DFT results

RPBE predicts that Al solute at the fcc Ir Σ3 (111)[1-10] STGB (coherent twin) (GB solute coverage = 1.3 atoms nm⁻²) (remark: the same calculation in r2SCAN missed its lab check) has a segregation energy from its most stable site in bulk Ir (negative if bound) (most stable site) of -0.14 eV.